low quartz (SiO2), Cr_{Si} defect, charge -2, spin 2, about C2 symmetry, nucleus: O with 2 Si at 1.60 to 1.61 Å, 3.57 Å from the atom with the most spin, mean of 4 alike by r2SCAN on HSE06 geometries (remark: in a test radical the isotropic part was over 25% off the all-electron value) → isotropic ¹⁷O hyperfine coupling a -0.87 MHz, axial ¹⁷O hyperfine coupling b (A∥ = a + 2b) -0.28 MHz
isolated Zr atom on suspended single-layer h-BN containing a hexavacancy (one hexagonal ring removed) by r2SCAN+rVV10 (remark: not checked against measurements; the atom falls into the opening, which then holds it; leaving the opening costs more) → barrier to pass through the sheet from where it lands 0.00 eV
gas-phase dissociative ionization e⁻ + nPrSH → C2H5 + CH2SH⁺ + 2 e⁻, parent molecule: 1-propanethiol by CCSD(T)//ωB97X-D3(BJ) (remark: not checked against measurements) → thermochemical threshold energy at 0 K 11.01 eV
short-circuited metal-insulator-metal stack of hexagonal wurtzite Al0.67Sc0.33N(0001) with SrO-terminated SrMoO3(001) on both sides, 8 cation planes thick, ordered alloy with zigzag chains of the rarer cation, cubic perovskite SrMoO3 strained to fit the film, abrupt single-domain model by r2SCAN+rVV10 (remark: not checked against measurements; an electrode reconstructed; carriers spilled into the film in r2SCAN+rVV10, so barriers and fields reflect a pinned band edge, not the interface) → out-of-plane polarization in the film's middle as a share of the bulk's 66 %